Calculated properties

[r2SCAN+rVV10] ordered Sn₀.₅Si₀.₅ [Imm2, No. 44]: volume per atom = 28.3 Å³/atom